r2SCAN+rVV10 gives chromium incorporated on the tin sublattice in ilmenite-type manganese metastannate [R-3, rhombohedral] (site fraction 1/8) a calculated widest gap near the Fermi level of 1.072 eV and a calculated gap between filled and empty levels of 0.000 eV.